First-principles data

* subsurface chlorine occupying an interstitial position in Si-terminated TaSi2(10-12), most stable subsurface site within 2.15 Å of the surface, 1.0 Cl per nm²: rev-vdW-DF2 (remark: a host atom moved far off its site; metastable, as a structure with a displaced host atom lies over 1 eV lower) signed vertical distance of Cl above the clean slab's top atoms -2.85 Å, nearest-neighbor Cl–Ta distance 2.30 Å, nearest-neighbor Cl–Si distance 2.59 Å, net charge on chlorine (Bader partitioning) -0.76 e